Computed values

* FeNiB2(100) surface in Pmn21, 4.6 Å film: PBEsol (remark: doubtful) density of states within about 0.2 eV of the Fermi level 0.465 states/eV per atom